First-principles data

Calculations on substitutional Ga on the Al site near the interface of Al<sub>2</sub>O<sub>3</sub> on Al<sub>0.25</sub>Ga<sub>0.75</sub>N(0001) (2.2 Å into the amorphous Al2O3 from interface 1, the Ga face, (0001), of Al0.25Ga0.75N against Al2O3, at a site bonded to 5 O) with HISS (remark: one site in one model; shallow levels aren't counted) yield a sole stable charge state within the Al<sub>0.25</sub>Ga<sub>0.75</sub>N band gap of 0.00 e.